AuHfPt [P4/nmm]
functional: r2SCAN meta-GGA
Im ε_inter at ħω = 3 eV: 18
Im ε_inter at ħω = 5 eV: 16

Ir9Si2Sn3Y3 [P-62m]
functional: r2SCAN meta-GGA
Im ε_inter at ħω = 0.5 eV: 85
Im ε_inter at ħω = 0.75 eV: 50
Im ε_inter at ħω = 1 eV: 34
Im ε_inter at ħω = 1.25 eV: 24
Im ε_inter at ħω = 1.5 eV: 21
Im ε_inter at ħω = 2 eV: 16

Al2Au9Sr [I4_1/amd]
functional: r2SCAN meta-GGA
Im ε_inter at ħω = 3 eV: 5.5
Im ε_inter at ħω = 5 eV: 4.3

AlMn4V3 [Pmmm]
functional: r2SCAN meta-GGA
Im ε_inter at ħω = 0.5 eV: 41
Im ε_inter at ħω = 0.75 eV: 25
Im ε_inter at ħω = 1 eV: 18
Im ε_inter at ħω = 1.25 eV: 19
Im ε_inter at ħω = 1.5 eV: 21
Im ε_inter at ħω = 2 eV: 22

AlIrLa [Pnma]
functional: r2SCAN meta-GGA
Im ε_inter at ħω = 3 eV: 14
Im ε_inter at ħω = 5 eV: 9.5

NiTi [Pnma]
functional: r2SCAN meta-GGA
Im ε_inter at ħω = 0.5 eV: 79
Im ε_inter at ħω = 0.75 eV: 51
Im ε_inter at ħω = 1 eV: 47
Im ε_inter at ħω = 1.25 eV: 38
Im ε_inter at ħω = 1.5 eV: 28
Im ε_inter at ħω = 2 eV: 21

Au4Fe [I4/mmm]
functional: r2SCAN meta-GGA
Im ε_inter at ħω = 0.5 eV: 42
Im ε_inter at ħω = 0.75 eV: 36
Im ε_inter at ħω = 1 eV: 26
Im ε_inter at ħω = 1.25 eV: 21
Im ε_inter at ħω = 1.5 eV: 13
Im ε_inter at ħω = 2 eV: 9.7

MgPd3Pt2 [P2_1/m]
functional: r2SCAN meta-GGA
Im ε_inter at ħω = 3 eV: 11
Im ε_inter at ħω = 5 eV: 5.0